Computed values

With DFT-PBEsol, we obtain for Y4CSn2 (space group I4/mmm) a formation energy of -0.75 eV per atom.
With SevenNet-l3i5 (machine-learned potential), we obtain for ScAsO4 (space group P21/c) a formation energy of -2.14 eV per atom.
With DFT (LDA), we obtain for MoReS4 (space group C2/m) (remark: doubtful: it includes the strain energy of another functional's geometry) a formation energy of -0.82 eV per atom.
Calculations on Nb4Co3IrPb4 (space group P-43m) with SevenNet-0 (machine-learned potential) yield a formation energy of 0.11 eV per atom.
With DFT-r2SCAN, we obtain for Al3BAs3P (space group Cm) a formation energy of -0.42 eV per atom.
Calculations on FeAl5 (space group Pmma) with DFT-HSE06 (remark: doubtful: it includes the strain energy of another functional's geometry) yield a formation energy of 0.03 eV per atom.
Calculations on YScN2 (space group R-3m) with r2SCAN+SOC (remark: doubtful: it includes the strain energy of another functional's geometry) yield a formation energy of -2.03 eV per atom.
Calculations on Y2PtSi (space group Amm2) with DFT-PBEsol yield a formation energy of -1.06 eV per atom.